α-cristobalite SiO₂(101) surface with 4.9 single silanol groups per nm², surface O atom (bonded to H and Si, and to Hf of the adsorbate; level with the adsorbate-free surface's top heavy atom) beside the adsorbed product of the step O-HfCl3* + O → O-HfOCl2* + Cl (earlier: HfCl4 binds at O-H and loses Cl as HCl), coverage 0.61 per nm²
functional: HSE06 ΔSCF on r²SCAN+rVV10 geometries
remark: its lab check passed, but had no case like this; the product may have lower forms
O 1s BE (vs. E_vac of the adsorbate-free surface, one-point calibration to experiment): 539.98 eV
binding energy offset of the oxygen 1s photoemission peak from the substrate's own peak: 2.03 eV